[r2SCAN meta-GGA] Hf2Ti3MoN6 in Cm: energy of formation = -1.65 eV per atom
[DFT (PBE)] Lu₃Ni₁₁C₄ in P6/mmm, hexagonal: energy of formation = -0.16 eV per atom
[PET-OMat-S (machine-learned potential)] Au₄PbSiP₂Sb₂ in Amm2, orthorhombic: energy of formation = 0.13 eV per atom
[SCAN] CdHfO₃ in R3c, rhombohedral (remark: doubtful: it includes the strain energy of another functional's geometry): energy of formation = -2.84 eV per atom